| formula | space group | case | method | average nearest-neighbor distance [Å] | slab thickness d between the centres of the outermost atoms [Å] | min. internuclear distance [Å] |
|---|---|---|---|---|---|---|
| beta-Zn<sub>2</sub>V<sub>2</sub>O<sub>7</sub> | C2/m | (110)-oriented surface, 10.1 Å thick layer | DFT-PBEsol | 1.769 | 9.311 | 1.707 |